Calculated properties

a MnSb<sub>2</sub>Sr(101) slab in P4/nmm (12.2-Å-thick slab) was studied in PBEsol (remark: not the ground state), where its average nearest-neighbor distance ⟨d<sub>NN</sub>⟩ equals 2.817 Å, its film thickness (nucleus to nucleus) equals 10.68 Å and its min. internuclear distance equals 2.522 Å. A two-dimensional crystal of BiSb<sub>2</sub>ScSe<sub>6</sub> in Cm (1 layer thick) was studied in SG4 (remark: doubtful: it includes the strain energy of another functional's geometry), where its formation energy per atom equals -0.6 eV atom⁻¹. Bi substituting for Sr (6-fold site) in Sr3SiO5 in P4/ncc (1 in 12) was studied in r2SCAN+D3(BJ), where its substitutional energy equals 6.0 eV. Within LDA, the (311) surface of Pd in Fm-3m (10.5 Å film) (remark: doubtful: it includes the strain energy of another functional's geometry) is found to have a surface energy per unit area of 2.2 J m-2. In experiments on Pd (fcc, Fm-3m), the mean surface energy is 2.1 J/m². Within r2SCAN, a neutral Ga vacancy (site 5 of 5) in AlGa<sub>5</sub>NP<sub>5</sub> in Pm (24 atoms per supercell, pure elements as reference) is found to have a formation energy of 4.6 eV. Within SevenNet-l3i5 (machine-learned potential), an AgMg<sub>3</sub>Y<sub>3</sub>Zn<sub>2</sub>(10-10) slab in P-62m (6.5-Å-thick slab) is found to have a surface energy per unit area of 0.7 J m-2. Within vdW-DF3-opt1, a neutral Sb-on-Cu antisite in Sc4CuC2Sb in P-6m2 (32-atom cell, from the pure elements) (remark: doubtful: it includes the strain energy of another functional's geometry) is found to have a formation energy of -2.1 eV. Within PET-OMat-S (machine-learned potential), Mo<sub>2</sub>P<sub>3</sub> in C2/m is found to have a formation energy per atom of -0.5 eV atom⁻¹. Te<sub>2</sub>W in P-6m2 was studied in LDA, where its theoretical smallest valence-to-conduction band gap at the same k-point equals 0.987 eV. Within SCAN, BNi<sub>2</sub> in I4/mcm is found to have a near-Fermi-level density of states (DOS, window half-width ≈ 0.4 eV) of 0.606 states/eV per atom. Within PBEsol, AsCu<sub>2</sub>Hf<sub>2</sub>S<sub>7</sub>Sc<sub>2</sub> in Pmc2<sub>1</sub> (widely separated impurity pair) (remark: doubtful: the cell, or its vacuum, may be too small for this result) is found to have an E(pair) − E(isolated defects) of -0.008 eV. Cu<sub>8</sub>Li<sub>5</sub>Zn in C2/m was studied in HSE06, where its theoretical E<sub>g</sub> equals 0.0 eV. an AsCaFRh(100) slab in P4/nmm (10.0-Å-thick slab) was studied in HSE06 (remark: doubtful: it includes the strain energy of another functional's geometry), where its surface energy per unit area equals 0.7 J m-2. Mn substituting for W (site 1 of 2) in Ta3W2Mo2P7 in P3m1 (1 in 6) was studied in r2SCAN+rVV10, where its near-Fermi-level density of states (DOS, window half-width ≈ 0.4 eV) equals 0.348 states/eV per atom. A neutral Zr antisite on the Ir site in IrNZr<sub>3</sub> in Cmcm (30 atoms per supercell, pure elements as reference) was studied in BLYP (remark: doubtful: it includes the strain energy of another functional's geometry), where its formation energy equals 3.5 eV. As substituting for Te (next to 3 Ba, 2 Ca and 1 Sr) in Ba2SrCaTe4 in P2/m (4.17% As) was studied in r2SCAN+rVV10, where its total magnetic moment per cell equals 1 μ_B and its max. atomic spin moment m<sub>s</sub> equals 0.597 μ_B. a BaIn<sub>2</sub>Te<sub>4</sub>(100) slab in I422 (16.9-Å-thick slab) was studied in r2SCAN, where its E<sub>vac</sub> − E<sub>VBM</sub> equals 5.7 eV. Within r2SCAN, Co<sub>3</sub>Rh<sub>2</sub>Ru in P-1 (remark: doubtful) is found to have an arithmetic mean of the Voigt and Reuss shear moduli of 68.71 GPa, an aggregate Young's modulus Y (VRH) of 187.4 GPa, a Poisson's ratio (Voigt–Reuss–Hill average) of 0.364, a polycrystalline longitudinal sound velocity of 5.472 km s⁻¹, a transverse acoustic velocity v<sub>T</sub> in polycrystalline form of 2.532 km s⁻¹ and a θ<sub>D</sub> from elastic constants of 366.0 K. Within PBEsol, a Bi dopant on a Sn site in Ge<sub>9</sub>Sn in I-4m2 (substitution level 1/5) is found to have a substitutional energy of 0.9 eV. Within HSE06+D3, MoWS2Se2 in P2/m is found to have a volume of 19 Å^3/atom. a FeGaRhRu(110) slab in F-43m (8.4-Å-thick slab) was studied in HSE06, where its theoretical E<sub>g</sub> equals 0.0 eV. Ag<sub>4</sub>AlGa<sub>3</sub>Te<sub>12</sub>Zn<sub>4</sub> in P1 was studied in r2SCAN (remark: doubtful), where its hole eff. mass (directional harmonic avg.) equals 0.627 m_0. an O<sub>2</sub>Sc<sub>2</sub>Sn(100) slab in I4/mmm (5.3-Å-thick slab) was studied in rVV10, where its near-Fermi-level density of states (DOS, window half-width ≈ 0.2 eV) equals 0.445 states/eV per atom. A Zn dopant on an In site in CoF<sub>6</sub>In in R-3 (substitution level 1/4) was studied in r2SCAN+rVV10 (remark: doubtful: the run may have ended in a false, metastable or unconverged electronic or spin state), where its substitutional energy equals 2.1 eV. BiIn<sub>4</sub>Te<sub>3</sub> in I4/mmm was studied in r2SCAN, where its near-Fermi-level density of states (DOS, window half-width ≈ 0.4 eV) equals 0.347 states/eV per atom. AgAl<sub>2</sub>CuS<sub>2</sub>Te<sub>2</sub> in P1 was studied in r2SCAN, where its transverse acoustic velocity v<sub>T</sub> in polycrystalline form equals 2.310 km s⁻¹ and its θ<sub>D</sub> from elastic constants equals 267.3 K. A Se dopant on a Te site (6-fold site) in Bi2Te3-type In<sub>2</sub>Te<sub>3</sub> in R-3m (substitution level 1/21) was studied in SevenNet-l3i5 (machine-learned potential) (remark: doubtful: it includes the strain energy of another functional's geometry), where its substitutional energy equals -0.2 eV. AsS<sub>2</sub>Sb<sub>3</sub>Sn<sub>4</sub>Te<sub>8</sub> in Cm was studied in HSE06, where its theoretical E<sub>g</sub> equals 0.3 eV. Within GAM, CeCoSb2 in P4/nmm is found to have a near-Fermi-level density of states (DOS, window half-width ≈ 0.2 eV) of 1.985 states/eV per atom, a spin polarization near the Fermi level of 63.25 % and a max. atomic spin moment m<sub>s</sub> of 1.092 μ_B. Within r2SCAN, a PdPtSe<sub>2</sub>Te<sub>2</sub>(010) slab in P2<sub>1</sub>/c (9.8-Å-thick slab) is found to have a vacuum work function of 5.0 eV. A neutral Cu antisite on the Pd site in Al<sub>2</sub>CuMgPd<sub>2</sub>Y<sub>3</sub> in Amm2 (cell size N<sub>atoms</sub> = 36) was studied in r2SCAN, where its near-Fermi-level density of states (DOS, window half-width ≈ 0.4 eV) equals 0.593 states/eV per atom. Within r2SCAN+D3(BJ), a neutral native Sn interstitial in S<sub>6</sub>SnTiZr in P3m1 (36 atoms per supercell, pure elements as reference) (remark: doubtful) is found to have a formation energy of 1.0 eV.